crystal  case  theory  remark  result
AlCl2I adsorbed on Al-terminated Ni2Al3(10-11)  -  r2SCAN+rVV10//rev-vdW-DF2  the same calculation in rev-vdW-DF2 missed its lab check  adsorbate binding energy (negative = attractive) -2.81 eV; formation energy (reference phases: Al(s), HCl(g), HI(g), H2(g)) -5.82 eV
SiH2Cl2 adsorbed on Si(111), with one OH on each top Si atom  coverage 0.87 per nm², intact  HSE06-D3//r2SCAN+rVV10  not checked against measurements; an idealized termination  electronic adsorption energy ΔE_ads, exothermic negative -0.47 eV
SiH2I2 adsorbed on the PF3-precovered Si-terminated Mo3Si(110) surface (3.7 PF3/nm²)  supercell area of 1.35 nm²  rev-vdW-DF2  this method missed its lab check on clean surfaces; the layer rearranges into a higher form than its reference, and a lower one may exist  adsorbate binding energy (negative = attractive) -0.97 eV
Co(CO)3(NO)/Si-terminated CoSi2(111) with an N precoverage of 5.4 nm⁻²  supercell area of 1.12 nm²  optB88-vdW//rev-vdW-DF2  the same calculation in rev-vdW-DF2 missed its lab check on clean surfaces; the surface itself rearranges; the layer rearranges into a higher form than its reference, and a lower one may exist; the layer has a lower arrangement that the search missed; may include a further rebuilding of the surface; the layer is metastable  adsorbate binding energy (negative = attractive) -1.97 eV
N2 on the (0001) surface of ruthenium precovered with 9.8 CO species per nm²  supercell area of 1.02 nm²  RPBE//rev-vdW-DF2  the same calculation in rev-vdW-DF2 missed its lab check on clean surfaces  adsorbate binding energy (negative = attractive) 0.17 eV; ΔE_ads relative to the clean surface (positive = weaker adsorption) 0.48 eV
Ni(dmap)2 adsorbed on Al/Ni-terminated NiAl(110) precovered with 4.9 C2H5 per nm²  1.64 nm² cell, dmap: 1-dimethylamino-2-propoxide  RPBE//rev-vdW-DF2  the same calculation in rev-vdW-DF2 missed its lab check on clean surfaces  adsorbate binding energy (negative = attractive) 0.31 eV
chd adsorbed on Mo(110) precovered with 10.7 F per nm²  1.12 nm² cell, chd: 1,3-cyclohexadiene  optB88-vdW//rev-vdW-DF2  the same calculation in rev-vdW-DF2 missed its lab check on clean surfaces; the layer rearranges into a higher form than its reference, and a lower one may exist; the layer has a lower arrangement that the search missed  adsorbate binding energy (negative = attractive) -2.05 eV; ΔE_ads relative to the clean surface (positive = weaker adsorption) 0.39 eV
SiH2I2 adsorbed on Si-terminated tetragonal MoSi2(112) precovered with 3.6 (Cp) per nm²  1.65 nm² cell  optB88-vdW//rev-vdW-DF2  the same calculation in rev-vdW-DF2 missed its lab check on clean surfaces; the search may have missed a lower arrangement of the layer  adsorbate binding energy (negative = attractive) -0.56 eV